rVV10 gives C10H10Br2O2 (Cc) (at 2 GPa) (remark: doubtful) a m_e* of 2.12 m0.
LDA (VWN) predicts that Tl2InBi3 (P4/mmm) has a near-Fermi-level density of states (DOS, window half-width ≈ 0.2 eV) of 0.481 states/eV per atom.
PBEsol gives Sc6GeTe3Se2 (C2/m) a density of 5.523 g/cm³, a mean nearest-neighbour distance of 2.722 Å, a lattice parameter along the a axis of 6.818 Å, a unit-cell edge length b of 11.80 Å, a c lattice constant of 6.978 Å and a β angle of the conventional unit cell of 109.0 °.
TPSS predicts that VTe₂ (P6₃mc) has a near-Fermi-level density of states (DOS, window half-width ≈ 0.2 eV) of 0.842 states/eV per atom, a spin polarisation in the vicinity of the Fermi level of 72.85 % and a largest on-site spin moment of 1.320 μ_B.
SevenNet-0+D3(BJ) (machine-learned potential) gives In₂CuNaSe₄ (Ama2) a cell volume per atom of 26.3 A^3/atom.
LDA predicts that Ni₂IrTiGe₂ (P4mm) has a near-Fermi-level density of states (DOS, window half-width ≈ 0.2 eV) of 1.062 states/eV per atom.
PBEsol predicts that CuLuBaS₂Se (Cmcm) (with the lattice vectors of BaLaCuS₂Se) has a m_e* of 0.58 m0.
SOGGA gives CaIrAl4Si2 (P4/mmm) a cell volume per atom of 17.7 A^3/atom.
PBEsol predicts that MnPt (P4/mmm) ((100) biaxial strain, ε = +3%) (remark: doubtful: the run may have ended in a false, metastable or unconverged electronic or spin state) has a near-Fermi-level density of states (DOS, window half-width ≈ 0.4 eV) of 0.607 states/eV per atom.
PBEsol predicts that ordered AgCd₀.₅Zn₁.₅GaS₄ (P1) (8 GPa) has a m_e* of 0.17 m0.
PBEsol predicts that IrSr₃C₃P₂N (Pm) has a formation energy of -0.36 eV atom⁻¹.
PET-OMat-S (machine-learned potential) gives Ge2Si3C2 (R3m) a G_H of 56.85 GPa, a Young's modulus (Voigt–Reuss–Hill average) of 145.0 GPa, a c11 of 161.8 GPa, a c12 of 53.21 GPa, a c13 of 78.93 GPa and a c33 of 255.7 GPa.
LDA gives B11 AgTi (remark: doubtful) an average v_F of 3.495 10⁵ m/s.
r2SCAN predicts that Al₃Co₄Nb (I4/mmm) ((001) biaxial strain, ε = +2%) has a near-Fermi-level density of states (DOS, window half-width ≈ 0.2 eV) of 0.341 states/eV per atom, a spin polarisation in the vicinity of the Fermi level of 44.81 %, a largest on-site spin moment of 0.776 μ_B and an avg. in-plane stress (+ = tension) of 6.386 GPa.
r²SCAN+D3(BJ) gives C₂MgN₂Se₂ (P2₁/c) a m_e* of 1.25 m0.
PET-OMat-S (machine-learned potential) predicts that IrCr₂ (C2/m) (remark: without LO-TO splitting) has a maximum zone-center phonon frequency (no LO-TO splitting) of 298 cm-1.